Within GGA-PBEsol, the (101) surface of FeRh4 in I4/mmm (7.9 Å film) (remark: not the ground state) is found to have a magnetization M of 0.53 μB/atom.